First-principles data

According to r²SCAN, GaRuCoMn in F4̄3m has an unscreened Drude plasma energy of 3.10 eV, an energy of the lowest plasmon mode of 15.52 eV, a solar absorptance of an opaque sample of 45 %, a visible transmittance T_vis at a film thickness of 10 nm of 17 % and an average interband contribution to Im(ε) in the 800–2500 nm range of 31.
At the r²SCAN+rVV10 level, Rb2Hg3Sn2S8 in P21/c shows a splitting of the top two valence bands of 0.00 eV.
According to r²SCAN, Pd5TlAs in P4/mmm has an occupation n_4s per As atom of 1.5, a centre of gravity of the occupied As 4s states with respect to the Fermi energy of -12.51 eV, an occupation n_4p per As atom of 3.4 and a centre of gravity of the occupied As 4p states with respect to the Fermi energy of -4.96 eV.
At the r²SCAN level, Pt₃Pd₂Mn₃ in Cmmm shows a DOS at the Fermi level of 0.46 per eV per atom.
At the r²SCAN+U level, Li2CaMnCl6 in R3 shows a main component V_zz of the EFG tensor at Ca of 0.34 ×10²¹ V/m², a η of the EFG at Ca of 0.00, a size of the Ca NMR quadrupolar coupling C_Q of 0.336 MHz, a highest pure quadrupole resonance frequency of calcium of 0.072 MHz, a main component V_zz of the EFG tensor at Mn of 0.187 ×10²¹ V/m² and a η of the EFG at Mn of 0.00.
At the r²SCAN level, La3Mg2In4 in C2/m shows an unscreened Drude plasma energy of 2.39 eV, a lowest unscreened intraband plasma energy over electric-field directions of 1.73 eV, an energy of the lowest plasmon mode of 11.64 eV, a solar absorptance of an opaque sample of 46 %, a visible transmittance T_vis at a film thickness of 10 nm of 25 % and a width of the hyperbolic frequency range of 0.00 eV.
According to r²SCAN+rVV10, SnCe₃Na₃S₈ in R3̄m has a computed band gap with SOC of 0.00 eV.
At the r²SCAN level, Nb₃IrTe₆ in P6₃22 shows an occupation n_5p per Te atom of 4.1 and a centre of gravity of the occupied Te 5p states with respect to the Fermi energy of -3.91 eV.
According to r²SCAN, Al₃Ni₁₂Si in P4/mmm has a Ni–Ni nearest-neighbor distance of 2.44 angstrom, a distance between the nearest nickel and silicon atoms of 2.44 angstrom and a distance between the nearest nickel and aluminum atoms of 2.48 angstrom.
According to r²SCAN, Ca3Mg2Pt3 in P63/mcm has a Re(ε) at 633 nm of -8.1 and an imaginary part of the dielectric constant at a wavelength of 633 nm of 13.
According to r²SCAN+rVV10, Lu₂SeS₂ in Immm has a distance between the nearest lutetium and sulfur atoms of 2.65 angstrom and a distance between the nearest lutetium and selenium atoms of 2.79 angstrom.
At the r²SCAN level, Zn₅Sc in P6/mmm shows a volume-specific absorption cross-section σ_abs/V of a small sphere in H₂O (400–700 nm) of 12 μm²/μm³ and a volume-specific absorption cross-section σ_abs/V of a small sphere in H₂O (700–1350 nm) of 6.2 μm²/μm³.
According to r²SCAN+rVV10, C₁₂H₁₉NO₂ in Cc has an electron effective mass for density of states calculations of 10 m_0, a conduction band effective density of states N_c at 300 K of 8.2e+20 per cm³, a ΔE to next CB of 0.00 eV, a hole effective mass m_p* of 7.4 m_0, a density-of-states mass m_d* for holes of 7.4 m_0 and a VB effective density of states at 300 K of 5.1e+20 per cm³.
According to r²SCAN, Dy3Co6Sn5 in Immm has a DOS at the Fermi level of 0.61 per eV per atom.
At the r²SCAN level, Ag2Ga4Al in R-3m shows a plasma energy of 7.57 eV, a v_F,rms of 11.9 ×10⁵ m/s, a product of resistivity and mean free path of 10.8 ×10⁻¹⁶ Ω m², a smallest principal plasma frequency of 5.49 eV, a largest principal plasma frequency of 8.42 eV and a product of bulk resistivity and mean free path (ρ_0λ) along the optimal axis of 9.04 ×10⁻¹⁶ Ω m².
According to r²SCAN, Mg₄₁Ce₅ in I4/m has a Bader volume averaged over Ce sites of 29.8 Å3 and a Bader volume averaged over Mg sites of 23.2 Å3.